First-principles data

At the GGA-PBEsol level, F substituting for O (site 3 of 4) in Bi2Fe4O9 (Pbam) (1 in 18) (remark: not the ground state; doubtful: the cells may be in different spin or electronic states, so their differences needn't come from the stated change) shows an energy of substitution of 0.62 eV. According to rMGGAC, tin arsenide (I4mm) has a DOS within ~0.2 eV of EF of 0.239 states/eV per atom and an avg. Fermi velocity vF of 14.46 10⁵ m/s. At the GGA-PBEsol level, Ga2AlN2P (P63mc) shows a DOS within ~0.4 eV of EF of 0.057 states/eV per atom, a shear modulus (VRH average) of 70.64 GPa, an E_Hill of 180.6 GPa, a second-order elastic constant C11 of 229.4 GPa, a second-order elastic constant C12 of 90.25 GPa and a second-order elastic constant C13 of 76.15 GPa. According to HLE16, Ca2ScTaO6 (Fm-3m) has an ε∞ (isotropic average) of 4.420, a mean long-wavelength refractive index of 2.102 and a signed birefringence (nε − nω) of 0.000. At the PBEsol+DMFT level, Zn substituting for Co in FeCo2Ga (Fm-3m) (6.25% Zn) shows a maximum PM-phase persistent d-shell moment of 2.554 μ_B and a largest instantaneous d-electron local moment of 2.764 μ_B. According to MACE-MPA-0 (machine-learned potential), RuO2 (P42/mnm) has a bulk elastic modulus of 227 GPa. In experiments on it, the bulk modulus is 270 GPa. According to GGA-PBEsol, a neutral O vacancy (2-fold site) in CsVS2O8 (P-3) (36-atom cell, from the pure elements) has an energy of formation of 2.93 eV. At the r²SCAN level, a neutral Sn-on-Si antisite (next to 2 Ge, 1 Si and 1 Sn) in Sn5Ge3Si6 (P1) (28-atom cell, from the pure elements) shows an energy of formation of -0.01 eV.